Computed values

1. isolated Ru adatom on monolayer WS2 under 1.5% biaxial tensile strain: PBEsol (remark: the same calculation in r2SCAN+rVV10 missed its lab check on metal adatoms) adsorption energy from the free atom (negative if bound) -3.517 eV
2. Ru(0001) (clean), band of the skeletal bend at N bonded to two C and Ta (mixed with the Ta-N stretch of N bonded to two C and Ta; rock of CH3 bonded to N; one mode per cell) at the reacting site after the step Ta(NMe2)5 → Ta(NMe2)4* + NMe2*, lateral cell size 1.0 nm²: r2SCAN+rVV10 (remark: the product may have lower forms) share of the named motion in the band 40 %
3. third intermediate of the wet etch of SiCN by aqueous HF, for cleavage of the Si-N bond of the cluster SiF3-N(CH3)2, 3 further explicit waters, etchant at 1 mol/L, associative path; at this point: adduct: B3LYP-D4/C-PCM Si-N distance (bond to the leaving group) 1.979 Å, Si-O distance (new bond) 1.883 Å, angle between the new bond and the bond to the leaving group 85 degrees
4. ordered AlSb0.5As0.5 [P-4m2], tungsten in an interstitial position, atomically ordered alloy: r2SCAN+rVV10 Bader charge of the W atom (defect charge +2) 0.00 e, Bader charge of the W atom (defect charge +1) -0.31 e, Bader charge of the W atom (defect charge 0) -0.65 e